DFT results

DFT-PBEsol run on ThCr2Si2-type BaPd2As2 (space group I4/mmm) finished: density of electronic states g(E) within roughly 0.2 eV on either side of the Fermi level = 0.434 states/eV per atom
GFN1-xTB (tight binding) run on PtNi3Si4 (space group Cmc2_1) (remark: doubtful: it relaxed to a cell whose proportions differ from the given one's by over 8%) finished: V/N = 14.6 Å^3/atom